r2SCAN gives V13S25 (space group P-3) a formation energy per atom of -1.05 eV atom⁻¹.